Formula & Space group & Functional & Remark & Density of states within about 0.2 eV of the Fermi level [states/eV per atom] & Spin polarisation near the Fermi level [%] \\
\hline
PuOI & #129 & LDA & doubtful & 2.070 & 100 \\